DFT (r2SCAN) predicts that SiGe in I-4m2 (on the lattice of SiSn) has a DOS within ~0.2 eV of EF of 0.432 states/eV per atom and a mean Fermi velocity ⟨vF⟩ of 11.88 10⁵ m/s.